Simulation summary

Within HSE06+D3(BJ), Ti₂Mo₂S₅Se₃ (P3m1, No. 156) (applied [11-20]–[1-100] shear of +1.12%) is found to have a density of states within about 0.4 eV of the Fermi level of 0.116 states/eV per atom, an energy relative to the unstrained cell of 0.502 meV/atom and a shear stress of 0.784 GPa. CSi₃ (P2/m, No. 10) was studied in PBEsol, where its density of states within about 0.4 eV of the Fermi level equals 0.186 states/eV per atom and its highest zone-centre vibration of the computed cell equals 827.1 cm⁻¹. Within r2SCAN+SOC, Ti₂NbAlC₂ (P6₃mc, No. 186) is found to have a density of states within about 0.4 eV of the Fermi level of 0.325 states/eV per atom. VTaNbC₃ (P-3m1, No. 164) (lattice parameters set to TiTaNbC₃ values) was studied in r2SCAN, where its density of states within about 0.4 eV of the Fermi level equals 0.429 states/eV per atom. SbTe₅ (P2/m, No. 10) was studied in r2SCAN+SOC, where its density of states within about 0.4 eV of the Fermi level equals 0.417 states/eV per atom. Pb2SiGe3 (P3m1) was studied in LDA, where its density of states within about 0.4 eV of the Fermi level equals 0.115 states/eV per atom. gamma′-TaCo₃ was studied in HSE06, where its density of states within about 0.4 eV of the Fermi level equals 0.388 states/eV per atom and its highest zone-centre vibration of the computed cell equals 312.5 cm⁻¹. MgTiZrPd (Cmm2) was studied in r2SCAN, where its density of states within about 0.4 eV of the Fermi level equals 0.654 states/eV per atom and its highest zone-centre vibration of the computed cell equals 267.5 cm⁻¹.